Calculated properties

| Crystal | System | Method | Remark | Transition-state energy relative to that on the clean surface, both referenced to the gas phase [eV] |
|---|---|---|---|---|
| H2* → 2 H* on acac-precovered Mo(321) (2.4 acac/nm²) | 1.67 nm² cell, acac: acetylacetonate | optB88-vdW//rev-vdW-DF2 | the same calculation in rev-vdW-DF2 missed its lab check on clean surfaces' barriers; the clean surface's cell may differ in width | 0.09 |
| HCOOH* dissociation into HCOO* + H* on the Rh(111) surface at an acac coverage of 1.3 nm⁻² | 1.57 nm² cell, acac: acetylacetonate | RPBE//rev-vdW-DF2 | the clean surface's value is doubtful; the clean surface's cell may differ in width | 0.00 |
| loss of one H atom from adsorbed CH3CH2OH to the Ru(0001) surface, leaving CH3CH2O* and H*, at a CH2CHCH2 precoverage of 2.9 per nm² | surface cell area 1.02 nm² | RPBE//rev-vdW-DF2 | it binds differently on the clean surface | 0.16 |
| HCOOH* dissociation to COOH* + H* on Cl/Ir(111) with 7.8 Cl atoms/nm² | surface cell area 1.03 nm² | optB88-vdW//rev-vdW-DF2 | the same calculation in rev-vdW-DF2 missed its lab check on clean surfaces' barriers; the layer rearranges into a higher form than its reference, and a lower one may exist; the search may have missed a lower arrangement of the layer; it binds differently on the clean surface | 0.33 |
| reaction Cu(P(CH3)3)(acac)* → Cu(P(CH3)3)* + acac* on Al-terminated θ-CuAl2(001) precovered with 5.5 CH3 per nm² | 1.83 nm² cell, acac: acetylacetonate | RPBE//rev-vdW-DF2 | the surface itself rearranges; the layer rearranges into a higher form than its reference, and a lower one may exist; only an estimate, as no saddle converged; the clean surface's value is doubtful | 2.12 |